Calculated properties

crystal  space group  functional  remark  excess enthalpy over a mechanical mixture of Cmc21 Ag2GeS3 and Cmc21 Ag2CS3 [meV atom⁻¹]
monoclinic Ag4CGeS6  Cm, #8  PBE+D3  doubtful: it includes the strain energy of another functional's geometry  68.72